{"compound": "bare RuAl(110)", "system": "surface Ru atom (bonded to 6 Al and 4 Ru, and to C and O of the adsorbate; 0.2 Å above the adsorbate-free surface's top heavy atom) beside intact adsorbed CO2, coverage 1.00 per nm²", "method": "r2SCAN+rVV10", "shortest bond length Ru-Al [Å]": 2.61, "longest bond length Ru-Al [Å]": 2.73, "shortest bond length Ru-Ru [Å]": 2.97, "longest bond length Ru-Ru [Å]": 3.10, "bond length Ru-C (to the adsorbate) [Å]": 2.03, "bond length Ru-O (to the adsorbate) [Å]": 2.30}